Task: estimate the HSE06 result for cubic SrF2 (Fm-3m).
Answer: calculated min. direct gap 8.923 eV